First-principles data

RPBE//rev-vdW-DF2 run on surface reaction H₂O(ads) + O(ads) → 2 OH(ads) on Ru(101̄1) finished: E_act vs. separately adsorbed reactants = 0.53 eV